{"formula": "interstitial C at the (8 -9 1 5)/(4 -3 -1 -15) asymmetric grain boundary (86°) of hcp Ru", "case": "position 35 in the MLIP stability order of 84 sites (most stable = 1), coverage of 0.97 solute atoms per nm²", "xc": "PBEsol", "remark": "not checked against measurements", "segregation energy relative to the most stable bulk Ru site (negative = bound) [eV]": -0.62}